Computed values

* N2H4 adsorbed on Rh(111) already carrying 3.0 PF3 adsorbates per square nanometre, simulation cell of 1.01 nm² in the surface plane: rev-vdW-DF2 minimum adsorbate–surface N–Rh distance 2.13 Å, nitrogen–hydrogen bond length in the adsorbate 1.03 Å, intra-adsorbate N–N bond length 1.47 Å